freestanding (100)-oriented HfO<sub>2</sub> thin film 6 cation layers thick, cut from the ferroelectric orthorhombic Pca2_1 phase, polar axis c, with 3 H2O taken up on each face per 25 Å² cell; PBEsol on r²SCAN+rVV10 geometries (remark: not checked against measurements); energy with respect to the bulk monoclinic (P21/c) phase and isolated H<sub>2</sub>O at 0 K -94.9 meV per cation; ΔE<sub>bulk</sub> of the parent phase relative to the m-phase (P21/c) 60.0 meV per cation
slab model of the tetragonal ZrO<sub>2</sub> (101) surface (P42/nmc, free-standing, 5 cation layers), indexed on a 3.6 × 3.6 × 5.2 Å cell, with 1 H2O taken up on each face per 45 Å² cell; LDA on r²SCAN+rVV10 geometries (remark: not checked against measurements); energy with respect to the bulk monoclinic (P21/c) phase and isolated H<sub>2</sub>O at 0 K 262.0 meV per cation; ΔE<sub>bulk</sub> of the parent phase relative to the m-phase (P21/c) 54.7 meV per cation